Sc$_2$Au (210) (Pnma, orthorhombic) by DFT-LDA => E$_{vac}$ − E$_F$ 3.90 eV